Sc3Al3P2O6 (space group C2/m) by EV93 -> mean electronic relative permittivity 7.244, long-wavelength refractive index (mean over directions) 2.692
Sr2PbS4 (space group P21/m) by DFT (PBEsol) (remark: doubtful) -> mean electronic relative permittivity 6.356, long-wavelength refractive index (mean over directions) 2.521
Li2CdTiO4 (space group I-4) by r2SCAN+D3(BJ) -> mean electronic relative permittivity 3.549, long-wavelength refractive index (mean over directions) 1.884, birefringence (extraordinary less ordinary index) 0.068
Li2RbPSe2S2 (space group Fmm2) by r2SCAN+D4 -> mean electronic relative permittivity 4.148, long-wavelength refractive index (mean over directions) 2.037